| Compound | Space group | System | Theory | Remark | Result |
|---|---|---|---|---|---|
| Rb3KCu2Sb2 | Pm, No. 6 | - | DFT-PBEsol | - | formation energy from the elements -0.27 eV atom⁻¹ |
| Na5CoSeO2 | P4/mmm, No. 123 | - | MACE-MPA-0 (machine-learned potential) | - | bulk elastic modulus 34 GPa |
| Sn2ZnO3 | P21/m, No. 11 | - | r²SCAN+rVV10 | - | mh* (harmonic average over directions) 0.747 m₀ |
| C2I4O2Pt2 | C2/c | -1.5% biaxial strain in the (001) plane | optB88-vdW | doubtful | mh* (harmonic average over directions) 2.177 m₀ |